Simulation summary

With r²SCAN ΔSCF, we obtain for an In atom (with a share of the trapped electrons; neighbours O at 2.15, 2.19, 2.33 and 2.42 Å; nearest metal Zn at 2.72 Å; 2.77 Å from the defect) at an O vacancy holding one H (charge -1; as H on metal; the missing O was bonded to 2 In and 2 Ga; nearest metals Ga at 2.1 Å, In at 2.4 Å, Ga at 2.4 Å, In at 2.8 Å and In at 3.2 Å) in amorphous InGaZnO4 cooled from the melt at 270 K/ps (remark: not checked against measurements; a learned potential made the glass; it may ionize in a larger cell; metals trap two of the electrons, and in HSE06 such forms are almost never as stable as charge +1; includes a lasting rearrangement of the glass; without the cell's charged background, about 0.2 eV higher per unit of positive charge) an In 3d binding energy relative to the average for indium in the defect-free film of -0.56 eV.